Calculations on the Ag_{Cu} defect (4-fold site) in orthorhombic Y2Cu3GaGe4 (space group C222, orthorhombic) (on 1 of 9 sublattice sites) with optPBE-vdW yield a N(E) within ~0.4 eV of EF of 0.246 states/eV per atom.